Within r²SCAN-D4/SMD//B3LYP-D4, the aqueous cleavage of the Si-F bond of Si(OH)3-F by water (helped by NH4⁺) (extra explicit waters: 3, etchant: 1 M, mechanism: associative) (remark: this method missed its lab check; the change with temperature is unreliable) is found to have a log10 of the per-bond transition state theory rate in s⁻¹ at 80 °C in 1 M etchant of 1.7.
The etch step (*Ge)(*GeH)2GeF + HF(g) → (*Ge)(*GeH)GeF2 + *GeH2 (HF breaking the Ge-Ge chain bond) on Ge(110) surface with each topmost Ge atom bonded to one H atom (1.36 nm² surface cell) was studied in HSE06-D3(BJ)//r²SCAN+rVV10 (remark: not checked against measurements), where its adsorption energy of the pre-reaction complex (negative if exothermic) equals -0.41 eV and its E(product) − E(separated reactants) equals 0.56 eV.
Within r²SCAN+rVV10, the reaction HCl(g) → Cl(surface) + 1/2 H2(g) on clean Pt(111) surface after uptake of 7.5 Cl atoms/nm² (0.80 nm² surface cell) (remark: this method missed its lab check; r2SCAN+rVV10's magnetism here may be an artefact) is found to have an integral reaction energy at this coverage, averaged from zero coverage of -0.54 eV.
The reaction Al(CH3)3(g) → Al(CH3)2* + CH3* (dissociative adsorption; Al(CH3)2 goes to the As atom and CH3 to the Ga atom) at a threefold atom at the trench's edge and the dimer atom that it bears (bare Ga and bare As) on clean β2(2×4) reconstruction of GaAs(001) (2.55 nm² surface cell) was studied in RPBE//r²SCAN+rVV10 (remark: not checked against measurements), where its precursor-state adsorption energy before reaction (negative = bound) equals -0.07 eV and its energy of the product relative to the separated reactants equals -0.29 eV.
Within HSE06 hybrid DFT, orthorhombic CuTe (relaxed using the r2SCAN functional, a the shortest axis and c the longest) (remark: without dispersion, so weakly bound layers or chains may lie too far apart; the lattice has imaginary phonons at 295 K in one or more functionals) is found to have a (ρ₀λ)_a, constant mean free path of 9.14 ×10⁻¹⁶ Ω m², a (ρ₀λ)_b, constant mean free path of 13.5 ×10⁻¹⁶ Ω m², a ρλ along the c axis at constant λ of 917 ×10⁻¹⁶ Ω m² and a ρ·λ (constant-MFP model, with ρ taken as 3/Tr σ) of 16.3 ×10⁻¹⁶ Ω m².
An O atom (bonded to 1 Ga and 3 Zn; 3.41 Å from the defect) at an O vacancy (charge 0; the missing O was bonded to 1 Ga and 2 Zn; nearest metals Zn at 1.4 Å, Ga at 1.5 Å, Zn at 2.2 Å, Ga at 3.2 Å and Ga at 3.5 Å) in amorphous Ga-Zn oxide (Ga:Zn = 1:2) was studied in LAK on r²SCAN geometries (remark: such values missed their lab check; a learned potential made the glass), where its ¹⁷O quadrupolar coupling constant C_Q equals 2.50 MHz.
A substitutional Ni dopant in diamond cubic Si [Fd-3m] (charge -2, spin 1, about C3v symmetry, nucleus: Ni with 4 Si at 2.25 to 2.26 Å, part of the defect and with the most spin) was studied in DD-PBE0 on HSE06 geometries, where its N↑ − N↓ in the atom's Voronoi cell equals 0.807 electrons.
Si3Ge (space group P-4m2) with 4.17% of the Si atoms replaced by N (1.5×10²¹ cm⁻³) (ordered alloy, periodic array of neutral dopants, site beside 4 Si, at the undoped r2SCAN lattice, site symmetry m, no spin-orbit coupling) was studied in r2SCAN meta-GGA (remark: not checked against measurements; another form is close in energy, and other methods may prefer it), where its N contribution to the conduction band minimum equals 0.1 % and its Ec(minority spin) − Ec(majority spin) equals 0.021 eV.
the alpha-PbO2-type polymorph of TiO2 with 1 zinc and 1 tungsten co-substituted for titanium in every 8 formula units (most favorable arrangement found, C2 symmetry, no external stress) was studied in r²SCAN+rVV10 (remark: not checked against measurements; the α-PbO2-type cell's phonons weren't tested), where its average bond length dav of Zn equals 2.057 Å, its effective coordination number of Zn equals 5.5, its average bond length dav of Ti equals 1.937 Å, its effective coordination number of Ti equals 5.4, its average bond length dav of W equals 1.900 Å and its effective coordination number of W equals 5.7.
BH3 adsorbed on α-cristobalite SiO2(101) with 2.4 OSiMe3 and 2.4 OH per nm² (coverage 0.61 per nm², reacted: BCH6 (with CH3 from the surface, on Si)) was studied in HSE06-D3//r²SCAN+rVV10 (remark: not checked against measurements; one of several forms of this termination; counts from the monomer, though the vapour can be largely dimers; other products may be lower), where its E_ads for reactive adsorption from the gas phase (negative if exothermic) equals -0.96 eV.
W on B's site in h-BN [P63/mmc] was studied in DD-RSH-CAM (remark: a charge may not be stable), where its most positive stable charge state equals 3 e.
Within LAK on r²SCAN geometries, an O atom (of a hydroxyl; neighbours Zn at 1.93 Å (which has 4 O), Zn at 2.05 Å (5 O), Zn at 2.06 Å (4 O); H at 0.984 Å; 0.98 Å from the defect) at interstitial H (charge +1; as a hydroxyl; nearest metals Zn at 2.3 Å, Zn at 2.6 Å, Zn at 2.6 Å, In at 2.7 Å and In at 2.8 Å) in In-Ga-Zn oxide (amorphous, 1:1:2 metal atomic ratio) (remark: such values missed their lab check; a learned potential made the glass) is found to have a ¹⁷O quadrupolar coupling constant C_Q of -5.42 MHz and an electric-field-gradient (EFG) asymmetry η of 0.33.
Within HSE06 hybrid DFT, Ir3Y2Ge5 [Ibam] (structure optimized with r2SCAN, axes chosen so that b > a > c) is found to have a specific Sharvin conductance, (111) plane of 0.250 ×10¹⁵ S/m².
loss of a C atom from CH2C* to the Al-terminated RuAl(100) surface, leaving CH2* + C* was studied in r²SCAN+rVV10//rev-vdW-DF2 (remark: the same calculation in rev-vdW-DF2 missed its lab check), where its forward activation barrier from the adsorbed reactant equals 1.93 eV.
Randomly distributed substitutional Si on Ti sites in Ti5Si3 [P63/mcm] (c = 6.2/100 per lattice site, or 10% relative to Ti sites only, static ions, directional average) was studied in PBEsol + Kubo-Greenwood (remark: not checked against measurements; may be somewhat high, as the method gives the perfect crystal a resistivity too; the host has few or slow carriers, so it may be off severalfold), where its electrical resistivity in the T → 0 limit equals 178 micro-ohm cm and its residual electrical resistivity normalized by defect concentration equals 28 μΩ cm per % of sites.
Within harmonic transition-state theory on rev-vdW-DF2, NH3* + O* -> NH2* + OH* on Ru (10-11) (remark: this method missed its lab check on barriers) is found to have a log10 of the forward reaction rate per site in s⁻¹ at unit coverages and 200 °C of 2.7, a log10 of the forward reaction rate per site in s⁻¹ at unit coverages and 300 °C of 4.3, a log10 of the forward reaction rate per site in s⁻¹ at unit coverages and 400 °C of 5.4 and a base-10 logarithm of the per-site reverse rate constant in s⁻¹ at 300 °C and unit coverages of 6.2.
Within PBEsol ΔSCF on r²SCAN geometries, a defect pair of a Si antisite on the C site and interstitial O in 4H-SiC (4H polytype, charge +2, on the C site with 4 Si at 1.88 to 1.90 Å, atom: O with 3 Si at 1.71 to 1.73 Å, part of the defect) (remark: such values missed their lab check) is found to have an O 1s BE shift referenced to the oxygen-on-carbon defect with charge +2 of -0.71 eV.
P21/c Hf0.5Zr0.5O2 co-doped with 12.5% Gd and 6.25% Ce on the cation sublattice, charge-compensated by vacancies on 3.12% of O sites (zero pressure, one Hf13Zr13Gd4Ce2O62 SQS) was studied in DFT (PBEsol) (remark: not checked against measurements), where its mean electronic dielectric constant equals 5.14.
An In atom (bonded to 5 O at 2.08 to 2.31 Å) in amorphous InGaZnO4 of low density (4.75 g/cm³) (defect-free, quenched sample 1) was studied in r2SCAN meta-GGA (remark: such values missed their lab check, which had only other elements; a learned potential made the glass), where its ¹¹⁵In quadrupolar coupling constant C_Q equals -182 MHz and its electric-field-gradient (EFG) asymmetry η equals 0.13.
the MoHCp(CO)3/NH3 thermal ALD process for Mo on Mo(110) (doses: 10 Pa for 2 s then 100 Pa for 10 s, with 5 s purges) was studied in a mean-field microkinetic model on r²SCAN+rVV10//rev-vdW-DF2 (worse than guessing on published processes) (remark: this model missed its lab check; the model has no sink for the precursor's carbon, so any that stays limits growth; no growth of Mo, with solid C favoured; that may be false, as this functional puts deposition too far uphill), where its net Mo growth per cycle at 100 °C equals 0.00 atoms/nm², its net Mo growth per cycle at 300 °C equals 0.00 atoms/nm² and its net Mo growth per cycle at 400 °C equals 0.038 atoms/nm².
MoO2Cl2 adsorbed on a full inhibitor layer of bis(dimethylamino)dimethylsilane (bound by SiMe2(NMe2)2 + H* → SiC4H12N* + C2H7N; 1.8 per nm²), less one molecule per cell, on amorphous Al2O3 surface with an OH density of 7.2 nm⁻² (1.11 nm² supercell) was studied in r²SCAN+rVV10 (remark: one patch of a glass that a learned potential made; the slab has a lower form), where its closest Cl···H contact, Cl of the molecule to H of the surface equals 2.38 Å, its closest O···H contact, O of the molecule to H of the surface equals 2.00 Å, its closest Mo···O contact, Mo of the molecule to O of the surface equals 2.15 Å, its height of the precursor Mo atom above the topmost heavy atom of the undisturbed layer equals -0.3 Å and its Bader charge of the adsorbate equals -0.15 e.
Within r²SCAN+rVV10, the reaction B-O + NH3 → B-NH2 + H-O of one molecule with one B-O bond in B- and P-doped silica glass with B:P:Si = 3:2:14 (simulated as Si28B6P4O75) (initial state with the molecule next to a single representative bond, d(B–O) = 1.37 Å, ∠B–O–Si = 138°, attacked B bonded to 3 O, leaving O to 1 B + 1 Si) (remark: the glass is a bond-switching model) is found to have a Bader charge on B at the site of attack of 2.43 e, a QTAIM charge of the leaving O atom of -1.63 e, a Bader charge of the molecule-derived N of -1.38 e and a QTAIM charge of the transferred H atom of 0.49 e.
Within r²SCAN+rVV10, a shorted capacitor of polar (Pca21) Hf0.5Zr0.5O2 (001) between Mo(111) electrodes (8 cation planes thick, ordered alloy, bcc Mo strained to fit the film, abrupt single-domain model, polarization counted from cubic fluorite, planes counted from the interface that the polarization points away from) (remark: not checked against measurements; the electrode is strained by up to 6.3%; an electrode reconstructed) is found to have a DOS(EF) of cation plane 1 of 0.065 per eV per cation, a DOS(EF) of cation plane 2 of 0.0032 per eV per cation, a DOS(EF) of cation plane 3 of 0.00018 per eV per cation, a DOS(EF) of cation plane 4 of 1.9e-05 per eV per cation, a DOS(EF) of cation plane 5 of 5.3e-05 per eV per cation and a DOS(EF) of cation plane 6 of 0.00084 per eV per cation.
gaseous Fe(iPr-amd)3 (iPr-amd: N,N'-diisopropylacetamidinato) was studied in ωB97M-V//PBE0-D3(BJ) (remark: a ground state's spin is unsure), where its ground-state spin multiplicity equals 6.
Within r2SCAN meta-GGA, a defect pair of interstitial H and interstitial H in HfSiO4 [I41/amd] (charge 0, C2 symmetry, atom: one of the defect's two H, with 1 H and 1 Hf as neighbours) is found to have a maximum eigenvalue of the atom's 3×3 on-site Hessian block (all other atoms frozen) of 37.6 eV/Å², an on-site IFC (intermediate axis, other atoms fixed) of 3.80 eV/Å², an on-site force constant along the softest direction (all other atoms fixed) of 2.55 eV/Å² and a harmonic ZPE(H) − ZPE(D) of 75 meV.
Si3H8/δ-Ni2Si(100) (Ni-terminated, axes b < a < c) was studied in detailed balance with unit sticking on rev-vdW-DF2 (remark: this method missed its lab check on binding energies; an adsorbate has partly split), where its log10 k_des (s⁻¹) at 200 °C equals -18.2, its log10 k_des (s⁻¹) at 300 °C equals -11.7 and its log10 k_des (s⁻¹) at 400 °C equals -7.2.
Within HSE06 + Boltzmann transport with a constant mean free path, 1T-TiTe2 [P-3m1] (r2SCAN structure) (remark: not checked against measurements; without dispersion, so weakly bound layers or chains may lie too far apart; the lattice has imaginary phonons at 295 K in one or more functionals) is found to have a transverse Lorentz-force magnetoresistance Δρ/ρ (mean over three axes, B × MFP = 100 T nm) of 1.4 %, a transverse Lorentz-force magnetoresistance Δρ/ρ (mean over three axes, B × MFP = 1000 T nm) of 60 %, an orbital magnetoresistance with field parallel to current (average of three axes, B times mean free path = 100 T nm) of 0.54 % and an orbital magnetoresistance with field parallel to current (average of three axes, B times mean free path = 1000 T nm) of 13 %.
Within r2SCAN meta-GGA, interstitial Cr in rutile (TiO2) is found to have a d_min(Cr–O), q = +6 of 1.65 Å, a d_min(Cr–O), q = +4 of 1.79 Å, a d_min(Cr–O), q = +3 of 1.88 Å and a d_min(Cr–O), q = +2 of 1.89 Å.
an interstitial O2 in amorphous InGaZnO_x (In:Ga:Zn = 1:1:4) (at a site beside a void where it rests at charge 0 as a triplet O2 molecule, with O bonded to Zn at 2.41 Å, and O bonded to Zn at 2.22 Å) was studied in HSE06 (relaxed in HSE06) (remark: a learned potential made the glass; not checked against measurements, and a related check on crystals missed; one site in one model), where its (0/2-) CTL below the CBM equals 0.44 eV, its (0/1-) CTL below the CBM equals 0.91 eV and its (1-/2-) CTL below the CBM equals -0.03 eV.
Within scalar-relativistic ωB97M-V, a single gas-phase pair of neutral H and Si atoms (lowest state found, E(AB) − E(A) − E(B)) (remark: not checked against measurements) is found to have an interatomic potential energy U(r) at r = 0.25 Å of 233.6 eV, an interatomic potential energy U(r) at r = 0.3 Å of 163.3 eV, an interatomic potential energy U(r) at r = 0.35 Å of 120.4 eV, an interatomic potential energy U(r) at r = 0.4 Å of 92.09 eV, an interatomic potential energy U(r) at r = 0.45 Å of 71.99 eV and an interatomic potential energy U(r) at r = 0.5 Å of 56.62 eV.
The reaction O-H* + Ta(NMe2)5 → O-Ta(NMe2)4* + HNMe2 (Ta(NMe2)5 = pentakis(dimethylamido)tantalum) on H/O/TiN(111) with a full O layer on the next-layer N sites and an H:O ratio of 1:3, H sitting on O (0.93 nm² supercell) was studied in rev-vdW-DF2//r²SCAN+rVV10 (remark: r2SCAN+rVV10 missed its lab check on barriers; from a constrained structure, not a true saddle), where its activation energy from the adsorbed state equals 1.51 eV and its energy of the transition state with respect to the separated reactants equals 0.57 eV.
WSi2 [I4/mmm] (C11b crystal, shear plane (010), shear direction [100], cell otherwise free to relax) was studied in RPBE, where its shear component of the Cauchy stress at an imposed shear strain of 1.4% equals 2.74 GPa, its shear component of the Cauchy stress at an imposed shear strain of 3.5% equals 6.79 GPa, its shear component of the Cauchy stress at an imposed shear strain of 7% equals 13.2 GPa, its shear component of the Cauchy stress at an imposed shear strain of 10.5% equals 19.1 GPa and its shear component of the Cauchy stress at an imposed shear strain of 14% equals 24.2 GPa.